Calculated properties

monoclinic LaSc₂Rh₉ (C2/m), Rh-site Co (CoRh) (12-fold site), 1 in 27 | N12 (remark: doubtful: it includes the strain energy of another functional's geometry) | ΔE_sub 0.4 eV
orthorhombic CrPdAs (Pnma), (010) slab, 7.5 Å film | HSE06 (remark: doubtful: it includes the strain energy of another functional's geometry) | surface energy γ 1.2 J/m2
trigonal Hf₃ZrS₅Te₃ (P3m1), Te-site Sb (SbTe) (site 3 of 3), 1 in 12 | r2SCAN+D3(BJ) | unit-cell edge length a 3.743 Å | c lattice constant 25.10 Å | average of the 3 shortest interatomic distances from the doping site 2.959 Å | relative change in volume per atom -0.230 %
monoclinic Cs₂BaThS₄ (P2/m), neutral Cs vacancy (VCs) (site 1 of 2), 32-atom cell | HSE06 | computed max. energy gap near E_F 3.173 eV | computed gap between the highest occupied and lowest unoccupied levels 0.000 eV | maximum spin magnetic moment on a single atom 0.066 μB
orthorhombic TiGe (Cmcm), (001) slab, 5.5 Å film | HSE06 | electronic density of states near the Fermi level (within about 0.2 eV) 0.138 states/eV per atom
Ir4Co (I4/m), (110) surface, 8.4 Å film | LDA (remark: doubtful: it includes the strain energy of another functional's geometry) | surface energy γ 4.3 J/m2
Au3Cu (Pmmn), Hg substituting for Au (site 2 of 2), 1 in 24 | r²SCAN | unit-cell edge length a 4.688 Å | unit cell dimension b 5.652 Å | c lattice constant 4.913 Å | average of the 12 shortest interatomic distances from the doping site 2.877 Å | relative change in volume per atom 0.644 %
monoclinic Ir₃Rh (C2/m), neutral Ir vacancy (VIr) (site 2 of 3), 32-atom cell | HSE06 | electronic density of states near the Fermi level (within about 0.4 eV) 0.786 states/eV per atom